* Cu₁₂FeIn₃ (space group P4/mmm), uniaxial strain ε = +4.5% along [100]: DFT (r2SCAN) DOS within ~0.4 eV of EF 0.370 states/eV per atom, near-EF spin polarization -26.78 %, largest atomic spin magnetic moment 3.033 μ_B, uniaxial stress σ (positive in tension) 1.965 GPa
* TaNi3AlGa (space group Pmma): DFT-PBEsol DOS within ~0.4 eV of EF 0.669 states/eV per atom, total-energy difference E − E(ordered Pmmm) 0.971 meV/atom